DFT results

## monolayer NbOCl2 in the NbOI2 structure, at +2% strain along the metal-oxygen chain axis with the other axis held, uniform polarization reversal at fixed lattice, s is the path length over all atoms
r²SCAN+rVV10 results
remark: not checked against measurements
polar displacement of the metals along the metal-oxygen chain axis at s = 0.07 Å: 0.17 Å
polar displacement of the metals along the metal-oxygen chain axis at s = 0.13 Å: 0.14 Å
polar displacement of the metals along the metal-oxygen chain axis at s = 0.22 Å: 0.09 Å
polar displacement of the metals along the metal-oxygen chain axis at s = 0.31 Å: 0.03 Å
polar displacement of the metals along the metal-oxygen chain axis at s = 0.4 Å: 0.00 Å